Computed values

Crystal; Space group; Case; Theory; Remark; Highest-frequency Γ mode without LO–TO splitting [cm^-1]
CdCl2; R-3m; -0.75% (0001) biaxial strain; rev-vdW-DF2; without LO-TO splitting; 225
fluorite-type Al2Cu; Fm-3m; 5 GPa; PET-OMat-S (machine-learned potential); without LO-TO splitting; 300
Al5As3GaN3; P3m1; -; PBEsol; without LO-TO splitting; 705
AlAsAuCl; R3m; -; PBEsol+D3(BJ); without LO-TO splitting; 412
BiCuOSe; P4/nmm; 7.5 GPa; PBEsol; without LO-TO splitting; 448
GaLiO4Si; C2/m; 4 GPa; PBEsol; without LO-TO splitting; 990
cubic CsPbBr3; Pm-3m; +5.4% shear strain between [110] and [001]; PET-OMAD-S (machine-learned potential); without LO-TO splitting; 99
Si3Sn; R-3m; -; PBEsol; without LO-TO splitting; 503